Computed values

Ag2In2Te3Se (space group C2); r²SCAN+rVV10; energy of formation -0.36 eV per atom
Hf3Ge(111) (space group P42/n); r2SCAN; surface energy 2.02 J/m²
Li2Ag4Ca3Mg3F18 (space group P4/mmm); HSE06; theoretical band gap 4.28 eV
TiAlSi (space group Fdd2); r2SCAN; mean energy of a set of vacancies 1.98 eV
ZnIn2TiO6 (space group Ibca); HSE06; energy of formation -2.00 eV per atom
Ta2FeCo5B2 (space group P4/mbm); r2SCAN; net moment 0.88 μB per atom
Mg4Mo3O12 (space group Pnma); r²SCAN+U; density 4.12 g/cm³; energy above competing phases 58 meV/atom
Cd3As2S8(111) (space group P-4n2); HSE06, as a correction to r²SCAN+rVV10 (remark: about 0.6 eV more on a face of like energy); ionisation energy by HSE06 at the most stable face 6.91 eV; electron affinity by HSE06 3.78 eV
Bi2Se2S(100) (space group Pnma); r²SCAN+rVV10; ionization potential 5.57 eV
TiCuSi(210) (space group Pnma), slab: large; r2SCAN; adsorption energy of H2O by r2SCAN -1.04 eV; adsorption energy of NH3 by r2SCAN -1.31 eV; adsorption energy of H2O less that of NH3 by r2SCAN 0.27 eV
Zn4Sb2Te3 (space group P2221); r²SCAN+rVV10; density 5.53 g/cm³; energy above competing phases 48 meV/atom; cohesive energy 2.53 eV/atom
SnO(SO4) (space group P212121); HSE06; volume 13.8 Å³ per atom
ThRu2Si2(105) (space group I4/mmm); r²SCAN+rVV10; surface energy 2.16 J/m²
B1 HoS; HSE06; energy of formation -2.15 eV per atom
CdZnSi2P4 (space group I-4); r2SCAN; volume 20.1 Å³ per atom
CrB-type NiB(111); r2SCAN; adsorption energy of whole NH3 in r2SCAN -0.89 eV